Within RPBE on r2SCAN geometries, a substitutional vanadium impurity at the Cu site in CuAl₂ in No. 140 is found to have a V magnetic moment of 1.17 μ_B.